First-principles data

At the DFT (r2SCAN) level, ordered LaNiGe0.5Si0.5 (P-6m2) shows a heat of formation of -0.74 eV/atom.